DFT results

Q: What does r²SCAN give for CaCuAs$_{2}$ (space group Pnma)?
A: The enthalpy of formation is -0.69 eV/atom.

Q: What does r²SCAN give for Ba2Zn2(PO4)2(SeO3) (space group P21/c)?
A: The enthalpy of formation is -2.39 eV/atom.

Task: estimate the r²SCAN result for Pt$_{2}$Se$_{3}$ (space group C2/m).
Answer: enthalpy of formation -0.28 eV/atom

Task: estimate the r2SCAN+rVV10 result for Rb$_{2}$VO$_{3}$ (space group Cmcm).
Answer: enthalpy of formation -2.38 eV/atom

Q: What does r²SCAN give for Ba$_{2}$ZnTeO$_{6}$ (space group Fm$\bar{3}$m)?
A: The enthalpy of formation is -2.22 eV/atom.

Task: estimate the revTPSS result for Pd$_{3}$Te$_{2}$ (space group R32).
Answer: enthalpy of formation -0.33 eV/atom

Task: estimate the r2SCAN+rVV10 result for KCuSe (space group P6$_{3}$/mmc).
Answer: enthalpy of formation -0.80 eV/atom

Q: What does r2SCAN+U+rVV10 give for double perovskite Ca$_{2}$ScTaO$_{6}$?
A: The enthalpy of formation is -3.59 eV/atom.